With PBEsol, we obtain for La3Mg [#221] (remark: doubtful) an electronic density of states near the Fermi level (within about 0.2 eV) of 1.255 states/eV per atom. Calculations on NiSbSe4 [#10] (+2.25% (001) biaxial strain) with PBE yield an electronic density of states near the Fermi level (within about 0.2 eV) of 0.476 states/eV per atom. Calculations on PNbS4 [#187] with r2SCAN+rVV10 yield an electronic density of states near the Fermi level (within about 0.2 eV) of 0.577 states/eV per atom. With WC, we obtain for an ultrathin sheet of WReSe4 an electronic density of states near the Fermi level (within about 0.2 eV) of 0.377 states/eV per atom. With WC, we obtain for BiRuO3 [#99] an electronic density of states near the Fermi level (within about 0.2 eV) of 0.510 states/eV per atom. With LDA, we obtain for TiSn2Se6 [#148] (-1.5% biaxial strain parallel to (0001), zero out-of-plane strain) an electronic density of states near the Fermi level (within about 0.2 eV) of 0.478 states/eV per atom, a ΔE vs. the undeformed cell of 4.837 meV/atom and an avg. in-plane stress (+ = tension) of -2.244 GPa. With r2SCAN+rVV10, we obtain for Te [Pmc21] an electronic density of states near the Fermi level (within about 0.2 eV) of 0.492 states/eV per atom and an average band velocity magnitude at E_F of 11.79 10⁵ m/s. Calculations on Sn2CGe [Pmm2] (at 4.5 GPa) with r2SCAN yield an electronic density of states near the Fermi level (within about 0.2 eV) of 0.244 states/eV per atom and an average band velocity magnitude at E_F of 8.697 10⁵ m/s. With PBEsol, we obtain for an ultrathin sheet of ZnSc2S4 (at the lattice parameters of ZnAl2S4) an electronic density of states near the Fermi level (within about 0.2 eV) of 0.327 states/eV per atom. Measurements on K (Im-3m) at ambient pressure find a plasma energy of 3.84 eV (300 K, extrapolated from infrared, Drude fit from infrared). Calculations on bcc potassium metal (at 4 GPa) with revPBE yield an electronic density of states near the Fermi level (within about 0.2 eV) of 0.677 states/eV per atom, an average band velocity magnitude at E_F of 7.950 10⁵ m/s, a polarization-averaged intraband plasma energy of 4.771 eV and a bulk resistivity × MFP, directional mean of 16.87 10⁻¹⁶ Ω m². With PBE+D3(BJ), we obtain for GaNbSe4 [#10] an electronic density of states near the Fermi level (within about 0.2 eV) of 0.343 states/eV per atom. With MS2, we obtain for ReVS4 [P-6m2] an electronic density of states near the Fermi level (within about 0.2 eV) of 0.877 states/eV per atom. Calculations on WMo2 [#164] (+3.6% biaxial strain parallel to (0001), zero out-of-plane strain) with PBEsol yield an electronic density of states near the Fermi level (within about 0.2 eV) of 0.596 states/eV per atom, an average band velocity magnitude at E_F of 6.913 10⁵ m/s, a ΔE vs. the undeformed cell of 74.72 meV/atom and an avg. in-plane stress (+ = tension) of 20.23 GPa. Calculations on gallium(II) selenide [#194] (wurtzite-type initial configuration) with PBE+D3(BJ) yield an electronic density of states near the Fermi level (within about 0.2 eV) of 0.328 states/eV per atom, an average band velocity magnitude at E_F of 6.074 10⁵ m/s and a total energy with respect to the P-6m2 structure of 254.3 meV/atom. With LDA, we obtain for CoV2S2Se2 [#8] (+0.5% (001) biaxial strain) an electronic density of states near the Fermi level (within about 0.2 eV) of 0.677 states/eV per atom, a ΔE vs. the undeformed cell of 0.554 meV/atom and an avg. in-plane stress (+ = tension) of 1.277 GPa. With RPBE, we obtain for TiMoSi2 [#26] (+2.25% (100) biaxial strain) an electronic density of states near the Fermi level (within about 0.2 eV) of 0.819 states/eV per atom. Calculations on δ-titanium mononitride (+0.75% (001) biaxial strain) with r2SCAN yield an electronic density of states near the Fermi level (within about 0.2 eV) of 0.418 states/eV per atom, an average band velocity magnitude at E_F of 7.149 10⁵ m/s, a ΔE vs. the undeformed cell of 2.000 meV/atom and an avg. in-plane stress (+ = tension) of 4.779 GPa. Calculations on ReSSe [#164] (+2% (0001) biaxial strain) with r2SCAN+D3(BJ) yield an electronic density of states near the Fermi level (within about 0.2 eV) of 0.982 states/eV per atom and an avg. in-plane stress (+ = tension) of 1.053 GPa. With optB88-vdW, we obtain for 2H-TaS2 [P63/mmc] (at 6 GPa) an electronic density of states near the Fermi level (within about 0.2 eV) of 0.761 states/eV per atom. With r2SCAN, we obtain for GST124 [#166] (-1% (0001) biaxial strain) (remark: doubtful) an electronic density of states near the Fermi level (within about 0.2 eV) of 0.315 states/eV per atom. With LDA, we obtain for NiZnSn2 [P-3m1] (at 7.5 GPa) an electronic density of states near the Fermi level (within about 0.2 eV) of 0.336 states/eV per atom and an average band velocity magnitude at E_F of 9.699 10⁵ m/s. With r2SCAN+rVV10, we obtain for SnTiS3Se [#156] (at 6 GPa) an electronic density of states near the Fermi level (within about 0.2 eV) of 0.352 states/eV per atom. Calculations on rhombohedral trinickel diselenide [#155] (-1% (0001) biaxial strain) with revPBE yield an electronic density of states near the Fermi level (within about 0.2 eV) of 0.402 states/eV per atom. With PBEsol, we obtain for a sheet of Sr2CuO2I2 (+0.5% biaxial strain in its plane) (remark: doubtful) an electronic density of states near the Fermi level (within about 0.2 eV) of 0.186 states/eV per atom.